a-SiO2 surface at a coverage of 4.1 OH/nm², band of the antisymmetric C-H stretch of CH3 bonded to N (the lower in wavenumber of 2 such; 2 modes per cell) at the reacting site before the step (O)2Hf(NEtMe)2* + H2O → (O)2Hf(NEtMe)(OH)* + HNEtMe (earlier: Hf(NEtMe)4 binds at O-H and loses NEtMe as HNEtMe, then the grafted group loses NEtMe as HNEtMe to another O-H), 1.5 nm² per periodic cell | rev-vdW-DF2 (remark: such values missed their lab check in r2SCAN+rVV10; one small patch, and a learned potential made the glass) | harmonic wavenumber (intensity-weighted mean) 2899 cm-1